DFT-PBEsol predicts that cubic CsRbV2N4 in F-43m, #216 (remark: doubtful: the cell and its end members may not have kept one structure) has an energy of mixing from RbVN2 and CsVN2 in the I-42d structure of 2.172 meV/atom.